Computed values

Calculations on NbVMo4 (P21/m) (+2.4% biaxial strain in the (001) plane, other dimensions held) with DFT-r2SCAN yield an average nearest-neighbor distance of 2.695 angstrom, a distance from niobium to the closest atom in its first coordination shell of 2.787 angstrom and a distance from niobium to the furthest atom in its first coordination sphere of 3.230 angstrom. With DFT-HSE06, we obtain for CdSnMg2Se4 (C2/m, monoclinic) ((010) in-plane biaxial strain of +1.5%, no out-of-plane cell relaxation) an average nearest-neighbor distance of 2.807 angstrom, a distance from selenium to the closest atom in its first coordination shell of 2.758 angstrom and a distance from selenium to the furthest atom in its first coordination sphere of 2.989 angstrom. With DFT-r2SCAN, we obtain for SnZrScN (P-6m2, hexagonal) (using the ScTiSnN cell parameters) an average nearest-neighbor distance of 2.384 angstrom and a mean bond length between the Zr site and its 3 nearest neighbours of 2.263 angstrom. With DFT-r2SCAN, we obtain for Ru2SrO6 (P-31m, trigonal) ((11-20) in-plane biaxial strain of +1.5%, no out-of-plane cell relaxation) an average nearest-neighbor distance of 2.007 angstrom, a distance from ruthenium to the closest atom in its first coordination shell of 1.935 angstrom and a distance from ruthenium to the furthest atom in its first coordination sphere of 1.942 angstrom. Calculations on Co2Ag3Ru (P3m1, trigonal) (using the RuNi3Co2 cell parameters) with DFT-r2SCAN yield an average nearest-neighbor distance of 2.410 angstrom and a mean bond length between the Ag site and its 12 nearest neighbours of 2.578 angstrom. Calculations on Pt2Au (Fd-3m) (on the lattice of Pt2Cu) with DFT-r2SCAN yield an average nearest-neighbor distance of 2.728 angstrom and a mean bond length between the Au site and its 16 nearest neighbours of 3.059 angstrom. Calculations on CdSnPb2Te4 (C2/m, monoclinic) (using the Pb2SnZnTe4 cell parameters) with DFT-PBEsol yield an average nearest-neighbor distance of 3.048 angstrom and a mean bond length between the Cd site and its 6 nearest neighbours of 2.998 angstrom. With DFT-r2SCAN, we obtain for Al6Se3S2 (R-3m, rhombohedral) (using the In6Se3S2 cell parameters) an average nearest-neighbor distance of 2.694 angstrom and an average Al-site bond length (first coordination sphere) of 2.960 angstrom. Calculations on AlTi4N3 (P6_3/mmc, hexagonal) (+3.6% [1-100]/[11-20] shear strain) with DFT-r2SCAN yield an average nearest-neighbor distance of 2.164 angstrom, a distance from aluminum to the closest atom in its first coordination shell of 2.822 angstrom and a distance from aluminum to the furthest atom in its first coordination sphere of 3.028 angstrom. Calculations on MoSnS4 (Pmma, orthorhombic) ((010) in-plane biaxial strain of +1.6%, no out-of-plane cell relaxation) with rev-vdW-DF2 yield an average nearest-neighbor distance of 2.455 angstrom, a distance from sulfur to the closest atom in its first coordination shell of 2.368 angstrom and a distance from sulfur to the furthest atom in its first coordination sphere of 2.732 angstrom. With DFT-r2SCAN, we obtain for In2NSb (R3m, rhombohedral) (+4.5% [0001]/[11-20] shear strain) an average nearest-neighbor distance of 2.348 angstrom, a distance from antimony to the closest atom in its first coordination shell of 2.747 angstrom and a distance from antimony to the furthest atom in its first coordination sphere of 2.921 angstrom. Calculations on NiBa4 (Fdd2, orthorhombic) (ε_biax = +2% in the (001) plane) with DFT-r2SCAN (remark: doubtful) yield an average nearest-neighbor distance of 3.065 angstrom and a distance from nickel to the closest atom in its first coordination shell of 3.001 angstrom. Calculations on NbP2 (C2/m, monoclinic) ((010) in-plane biaxial strain of -3%, no out-of-plane cell relaxation) with DFT-r2SCAN yield an average nearest-neighbor distance of 2.396 angstrom, a distance from niobium to the closest atom in its first coordination shell of 2.516 angstrom and a distance from niobium to the furthest atom in its first coordination sphere of 3.294 angstrom. Calculations on Lu2C3N6 (C2/m) (on the lattice of Y2C3N6) with DFT-HSE06 yield an average nearest-neighbor distance of 1.422 angstrom and a mean bond length between the Lu site and its 7 nearest neighbours of 2.426 angstrom. With DFT-r2SCAN, we obtain for InGa4Al2As7 (R3m) (on the lattice of InGa4Al2P7) an average nearest-neighbor distance of 2.375 angstrom and a mean bond length between the As site and its 4 nearest neighbours of 2.393 angstrom. With DFT-PBEsol, we obtain for PbZr4SiN2 (P2/m, monoclinic) (using the Ti4PbSiN2 cell parameters) an average nearest-neighbor distance of 2.270 angstrom and a mean bond length between the Zr site and its 3 nearest neighbours of 2.145 angstrom. With DFT-r2SCAN, we obtain for Y4HfZr3O14 (R-3m) (on the lattice of Y4HfTi3O14) an average nearest-neighbor distance of 2.079 angstrom and a mean bond length between the Zr site and its 6 nearest neighbours of 2.040 angstrom. With DFT-r2SCAN, we obtain for SnTi4SiC2 (P-6m2, hexagonal) (under uniaxial strain of +1% in the [11-20] direction, other dimensions fixed) an average nearest-neighbor distance of 2.299 angstrom, a distance from tin to the closest atom in its first coordination shell of 2.955 angstrom and a distance from tin to the furthest atom in its first coordination sphere of 3.142 angstrom. With DFT-r2SCAN, we obtain for In3Ga2As2Sb3 (C2) (on the lattice of In3Ga2P2Sb3) an average nearest-neighbor distance of 2.542 angstrom and a mean bond length between the As site and its 4 nearest neighbours of 2.572 angstrom. With DFT-HSE06, we obtain for SnGeSi8 (Imm2) (+2% uniaxial strain along [001], other dimensions held) an average nearest-neighbor distance of 2.405 angstrom, a distance from germanium to the closest atom in its first coordination shell of 2.422 angstrom and a distance from germanium to the furthest atom in its first coordination sphere of 2.424 angstrom. With DFT-r2SCAN, we obtain for MnSO4 (Cmcm, orthorhombic) ((001) in-plane biaxial strain of -3.6%, no out-of-plane cell relaxation) an average nearest-neighbor distance of 1.575 angstrom, a distance from oxygen to the closest atom in its first coordination shell of 1.456 angstrom and a distance from oxygen to the furthest atom in its first coordination sphere of 1.492 angstrom. With DFT-HSE06, we obtain for SiO2 (P6322) (-3% uniaxial strain along [1-100], other dimensions held) an average nearest-neighbor distance of 1.605 angstrom, a distance from oxygen to the closest atom in its first coordination shell of 1.602 angstrom and a distance from oxygen to the furthest atom in its first coordination sphere of 1.610 angstrom. With DFT-HSE06, we obtain for Al2Ga2NP3 (Cm, monoclinic) ((100) in-plane biaxial strain of +2%, no out-of-plane cell relaxation) an average nearest-neighbor distance of 2.171 angstrom, a distance from aluminum to the closest atom in its first coordination shell of 1.958 angstrom and a distance from aluminum to the furthest atom in its first coordination sphere of 2.121 angstrom. Calculations on In4SiO8 (C2/m, monoclinic) (using the Y4SiO8 cell parameters) with DFT-r2SCAN yield an average nearest-neighbor distance of 1.979 angstrom and an average In-site bond length (first coordination sphere) of 2.401 angstrom.